DD-PBE0 on HSE06 geometries run on α-quartz silicon dioxide, missing oxygen atom paired with the hydrogen interstitial (V_O–H_i), charge 0, spin 1/2, about C1 symmetry, nucleus: O with 2 Si at 1.61 to 1.62 Å, 1.62 Å from the atom with the most spin (remark: this charge is never the stable one) finished: ¹⁷O isotropic hyperfine coupling constant = -66.2 MHz, anisotropic ¹⁷O hyperfine coupling constant b (A∥ = a + 2b) = -12.9 MHz, CQ(¹⁷O) = -5.08 MHz, net unpaired spin inside the atomic Voronoi polyhedron = 0.079 electrons